First-principles data

We ran MACE-MPA-0 (machine-learned potential) on CdPb$_4$S$_4$Te [Immm, No. 71] (remark: doubtful: the cell and its end members may not have kept one structure) and found that its ΔH$_{mix}$ relative to Pb$_4$CdTe$_5$ (Immm) and Pb$_4$CdS$_5$ (Immm) is 28.86 meV atom⁻¹.

We ran MACE-MPA-0 (machine-learned potential) on CdPb$_4$S$_3$Te$_2$ [Immm, No. 71] (remark: doubtful: the cell and its end members may not have kept one structure) and found that its ΔH$_{mix}$ relative to Pb$_4$CdTe$_5$ (Immm) and Pb$_4$CdS$_5$ (Immm) is 30.22 meV atom⁻¹.